Simulation summary

When La2Co2Ge2N (space group C2/m) is calculated with r²SCAN, the density of electronic states g(E) within roughly 0.2 eV on either side of the Fermi level is 0.796 states/eV per atom.
When the (100) surface of Mg3Ru (space group I4/mmm) (10.2 Å film) is calculated with HISS (remark: doubtful: the cell's symmetry or starting geometry may have kept it from a lower structure), the density of electronic states g(E) within roughly 0.2 eV on either side of the Fermi level is 0.420 states/eV per atom.